Si-site C complexed with F in the vicinity of the interface between SiO$_{2}$ and basal-plane 4H-SiC (distance from interface 1 5.8 Å, within 4H-SiC, (0001) Si-face in contact with SiO$_{2}$) was studied in HSE (remark: one site in one model), where its net spin moment (charge state -1) equals 0.00 μB. an As vacancy with added F near the interface of Al2O3 on cation-terminated In0.5Ga0.5As(001) (2.0 Å into the In0.5Ga0.5As from interface 1, the upper cation-terminated (001) face of In0.5Ga0.5As against Al2O3) was studied in HSE (remark: one site in one model; its depth differs with its charge), where its net spin moment (charge state +1) equals 1 μB, its length of the F atom's shortest bond, to Ga (charge state +1) equals 1.952 Å, its intrinsic atomic orbital (IAO) charge of the F atom (charge state +1) equals -0.52 e and its largest Hirshfeld spin of one atom, on In (charge state +1) equals 0.55 μB. Within HSE, V_O with 2 added F near the m-HfO$_{2}$(001)/a-SiO$_{2}$ interface (2.5 Å inside the m-HfO$_{2}$ layer, measured from interface 1) (remark: one site in one model) is found to have a net spin moment (charge state +1) of 1 μB and a largest Hirshfeld spin of one atom, on O (charge state +1) of 0.82 μB. a Si dangling bond (backed by three Si) with added F near the interface of HfO2/SiO2 on Si(001) (interface 1 (SiO$_{2}$ on the upper Si(001) face), 0.6 Å into the Si) was studied in HSE (remark: one site in one model), where its net spin moment (charge state 0) equals 0.00 μB, its length of the F atom's shortest bond, to Si (charge state 0) equals 1.609 Å and its intrinsic atomic orbital (IAO) charge of the F atom (charge state 0) equals -0.54 e.